{"compound": "m-HfO₂", "system": "Ti_Hf–Hᵢ complex, charge +1, atom: Ti with 7 O at 1.86 to 2.33 Å and 1 H at 2.30 Å, part of the defect", "method": "r²SCAN", "net Bader charge on Ti in the ground state [e]": 2.30}
{"compound": "reaction Rh(CH₂CHCH₂)(CO)₂(g) + Si₂H₆(g) → Rh(SiH₃)(CO)₂(g) + SiH₃CH₂CHCH₂(g)", "method": "r2SCAN-D4//ωB97X-D3(BJ)", "remark": "not checked against measurements", "ΔrH(298 K) [kJ mol⁻¹]": 72.2}
{"compound": "gaseous RuBr3⁺", "system": "triplet, cation of: ruthenium tribromide", "method": "PBE0-D3(BJ)//ωB97X-D3(BJ)", "remark": "the singlet is spin-contaminated, so the true gap is probably about twice this; a ground state's spin is unsure", "ΔE(triplet → singlet) excluding zero-point energy [eV]": 0.30}
{"compound": "amorphous In₂O₃", "system": "O atom (bonded to 3 In; to 4 In without the defect; 2.15 Å from the defect) at interstitial H (charge -1; as a hydroxyl; nearest metals In at 2.7 Å, In at 2.9 Å, In at 2.9 Å, In at 3.0 Å and In at 3.2 Å)", "method": "r²SCAN", "remark": "such values missed their lab check; a learned potential made the glass; the structure isn't a minimum in HSE06; it may ionize in a larger cell; metals trap two of the electrons, and in HSE06 such forms are almost never as stable as charge +1; includes a lasting rearrangement of the glass", "C_Q (e²qQ/h) of ¹⁷O [MHz]": 3.95, "quadrupolar asymmetry": 0.42}
{"compound": "clean MgO(100) surface", "system": "surface Mg atom (bonded to 5 O, and to O of the adsorbate; 0.2 Å above the adsorbate-free surface's top heavy atom; one of 2 alike) beside intact adsorbed HCOOH, at a coverage of 0.71/nm²", "method": "HSE06 ΔSCF on r2SCAN+rVV10 geometries", "remark": "at best metastable, as a reacted form is lower", "Mg 2p3/2 BE shift from the substrate signal [eV]": 0.52}
{"compound": "TiGe2", "space_group": "Fddd", "system": "slip by [010] on (101), between atomic planes 1.03 Å apart, axes b < a < c", "method": "LDA on r2SCAN geometries", "remark": "not checked against measurements", "unstable stacking energy, atoms relaxed laterally as well as along the fault normal [mJ/m²]": 1872}
{"compound": "formation of MoO(SiCl₃)Cl₂ from MoOCl₃ and SiCl₂ via gas-phase insertion", "method": "ωB97M-V//ωB97X-D3(BJ)", "κ_Eck at 100 °C for the highest-lying TS": 1, "κ_Eck at 200 °C for the highest-lying TS": 1, "κ_Eck at 300 °C for the highest-lying TS": 1, "κ_Eck at 400 °C for the highest-lying TS": 1}
{"compound": "underdense amorphous InGaZnO₄ of density 5.53 g/cm³", "system": "Ga atom (bonded to 4 O; 3.43 Å from the defect) at interstitial H (charge -1; as H on metal; nearest metals In at 1.7 Å, Ga at 2.9 Å, In at 2.9 Å, Ga at 3.4 Å and Ga at 3.5 Å)", "method": "r²SCAN", "remark": "not checked against measurements; a learned potential made the glass; usually not the lowest form at this charge; includes a lasting rearrangement of the glass; without the cell's charged background, about 0.2 eV higher per unit of positive charge; with the core hole its sign may differ", "initial-state Ga 1s core-level binding energy shift relative to the Ga average in the defect-free film [eV]": 0.11, "initial-state gallium 1s core-electron binding energy minus that of the same atom without the defect [eV]": -0.02}